Q: What does GGA-PBEsol give for C diffusion along the Σ5 (001) twist grain boundary in bcc Mo (remark: the same calculation in r2SCAN missed its lab check)?
A: The relative energy of substitutional C, referenced to the most stable C state there is 2.29 eV and the interstitial C energy relative to the most stable C site there is 0.00 eV.

Q: What does GGA-PBEsol give for C diffusion along the Σ9 (114)[1-10] symmetric tilt grain boundary in fcc Cu (remark: the same calculation in r2SCAN missed its lab check)?
A: The relative energy of substitutional C, referenced to the most stable C state there is 0.84 eV and the interstitial C energy relative to the most stable C site there is 0.00 eV.